First-principles data

Crystal & Space group & System & Method & Remark & Result \\
\hline
Ag3CuGe2Se8Zn2 & C2 & - & r²SCAN & - & mixing enthalpy with respect to I-42m Ag2ZnGeSe4 and I-42m Cu2ZnGeSe4 9.118 meV atom⁻¹ \\
NiPt3 & Pmmm & copper incorporated on the nickel sublattice (CuNi), 1 out of 8 & GGA-PBEsol & - & cell parameter a 2.723 Å; lattice parameter b 3.773 Å; c 5.464 Å; average distance from the impurity site to the 12 nearest atoms 2.695 Å; relative change in volume per atom 0.146 % \\
I6LaNaTl2 & R3 & indium incorporated on the thallium sublattice (InTl) (site 1 of 2), dopant: In, 7.14% & Hartree-Fock & doubtful: the k-points may have missed a band edge, or a crossing of bands & calculated largest gap near EF 9.656 eV; calculated energy gap between occupied and unoccupied states 9.656 eV \\
Ga3InSb4 & Pm & tin incorporated on the gallium sublattice (SnGa) (site 2 of 3), 1 out of 12 & r²SCAN+SOC & doubtful: it includes the strain energy of another functional's geometry & substitution energy 0.86 eV \\
stannite Cu2ZnGeS4 & I-42m & Sn substituting for Cu, 1 in 10 & LDA & doubtful: it includes the strain energy of another functional's geometry & substitution energy 2.45 eV \\
C2Zr3 & R-3m & neutral vacancy on the zirconium sublattice (VZr) (6-fold site), periodic cell with 35 atoms & HLE17 & - & density of states N(E) averaged over approximately EF ± 0.4 eV 0.669 states/eV per atom \\
Ta2NbGa2 & P4/mbm & (100) surface, 6.8 Å film & LDA & - & density of states N(E) averaged over approximately EF ± 0.2 eV 0.841 states/eV per atom \\
Fe8Mn(110) surface & I4/mmm & 17.7 Å slab & MACE-MPA-0 (machine-learned potential) & - & specific surface energy 2.50 J m-2 \\